Calculated properties

Q: What does an optimally tuned hybrid (PBE-based, with a spin-orbit correction) give for ScSbS3 (P21/m)?
A: The computed direct–fundamental bandgap difference (optimally tuned hybrid functional) is 0.37 eV.

Q: What does an optimally tuned hybrid (PBE-based, with a spin-orbit correction) give for zinc-blende MgSe (F-43m)?
A: The computed direct–fundamental bandgap difference (optimally tuned hybrid functional) is 0.00 eV.

Task: estimate the an optimally tuned hybrid (PBE-based, with a spin-orbit correction) result for Rb3W2N5 (I4_1).
Answer: computed direct–fundamental bandgap difference (optimally tuned hybrid functional) 0.02 eV

Q: What does an optimally tuned hybrid (PBE-based, with a spin-orbit correction) give for Rb2PaF7 (C2/c)?
A: The computed direct–fundamental bandgap difference (optimally tuned hybrid functional) is 0.00 eV.